First-principles data

formula; symmetry; case; functional; remark; result
orthorhombic Ag1 Ir2 Pt1 W4; Pmm2, No. 25; -; vdW-DF-cx; -; density of states within about 0.2 eV of the Fermi level 0.533 states/eV per atom
Sr2TiPtO6; I4/m; -; SevenNet-l3i5+D3(BJ) (machine-learned potential); -; energy of formation -2.40 eV/atom
monoclinic In5 N2 P2 Sb1; C2, No. 5; -; DFT-r2SCAN; -; energy of formation -0.11 eV/atom
SnV4CGe4; I-4m2; on the lattice of SnSi4CGe4; DFT-r2SCAN; -; "mean distance to the nearest neighbour 2.345 Å; mean distance from the V site to its 4 nearest neighbours 2.365 Å"
monoclinic Ir1 Rh8 Ru1 V2; C2/m, No. 12; -; DFT-r2SCAN; -; "lattice constant a 7.572 Å; lattice constant b 7.583 Å; lattice constant c 5.985 Å; density 12.41 g/cm³; mean distance to the nearest neighbour 2.636 Å; β of the conventional cell 108.4 °"
monoclinic Ag1 O8 W3; C2/m, No. 12; -; MACE-MPA-0 (machine-learned potential); -; bulk modulus 11 GPa
cubic ordered MnSe₀.₇₅S₀.₂₅; P4̄3m, No. 215; at the lattice parameters of Mg₄Se₃S; DFT-PBEsol; -; bulk modulus 39 GPa
rhombohedral Ge1 Ir1 Sr2; R3m, No. 160; -; DFT-HSE06; -; bulk modulus 26 GPa
tetragonal Se2 Te1 Zn3; I4̄m2, No. 119; uniaxial [100] strain of +1%; PET-MAD-S 1.6 (machine-learned potential); -; volume 24.7 Å³/atom
Ba2Cu2BiSb; P-4m2; -; DFT-HSE06; -; volume 30.3 Å³/atom
Fe4Ir; I4/m; -2.4% biaxial strain in the (100) plane; PBEsol+DMFT; -; "largest lasting moment of a d shell in the paramagnet 1.871 μB; largest instantaneous moment of a d shell 2.385 μB"
hexagonal Ga1 H1 Na1 Sb1; P6₃mc, No. 186; -; DFT-PBEsol; -; volume 21.6 Å³/atom
orthorhombic Mn₃C (trimanganese carbide); Pnma, No. 62; -; DFT-PBEsol; doubtful: two programs disagree under PBEsol; "reflectance at 589 nm 66.30 %; extinction coefficient at 589 nm 4.712; extinction coefficient at 193 nm 2.563"
orthorhombic C1 In4 S1 Se1; Imma, No. 74; -; DFT-PBEsol; -; density of states within about 0.4 eV of the Fermi level 0.296 states/eV per atom
tetragonal Co2 Mg3 Mn1; P4/mmm, No. 123; at the lattice parameters of MnCo₂Tl₃; DFT-r2SCAN; -; "mean distance to the nearest neighbour 2.732 Å; mean distance from the Mg site to its first shell of neighbours 2.980 Å"
CuIn6Sb2; P-62m; -; DFT-PBEsol; doubtful; density of states within about 0.2 eV of the Fermi level 0.439 states/eV per atom
A15 Ta₃Sn; -; (110) biaxial strain, ε = -1%; DFT-r2SCAN; -; "density of states within about 0.2 eV of the Fermi level 1.022 states/eV per atom; energy relative to the unstrained cell 2.327 meV/atom; mean in-plane stress, positive in tension -2.101 GPa"
Co3Ni; R-3m; -; MACE-MPA-0 (machine-learned potential); -; "shear modulus (Hill average) 103.9 GPa; Young's modulus (Hill average) 266.6 GPa; elastic constant C11 369.6 GPa; elastic constant C12 136.8 GPa; elastic constant C13 111.0 GPa; elastic constant C33 384.8 GPa"
monoclinic Nb1 O4 Ti1; C2/m, No. 12; -; DFT-HSE06; doubtful: it includes the strain energy of another functional's geometry; energy of formation -2.93 eV/atom
cubic Ba2 La1 O6 Sb1; Fm3̄m, No. 225; at the lattice parameters of Ba₂DySbO₆; DFT-HSE06; doubtful; hole mass (harmonic mean over directions) 0.965 m_e
orthorhombic Ag3 La4 Pd1; Pmm2, No. 25; (001) biaxial strain, ε = +0.75%; DFT-PBEsol; -; "density of states within about 0.2 eV of the Fermi level 0.980 states/eV per atom; energy relative to the unstrained cell 0.454 meV/atom; mean in-plane stress, positive in tension 0.422 GPa"
orthorhombic C2 N2 Te2; P2₁2₁2₁, No. 19; P = 1 GPa; DFT (LDA); -; theoretical band gap 1.92 eV
monoclinic Ag1 Au1 In5 Ni5; Cm, No. 8; -; SG4; -; density of states within about 0.4 eV of the Fermi level 0.496 states/eV per atom
tetragonal Co2 Ga2 Ir1 Mn2 Pd1; P4̄m2, No. 115; -; DFT-PBEsol; -; net moment 1.13 μB/atom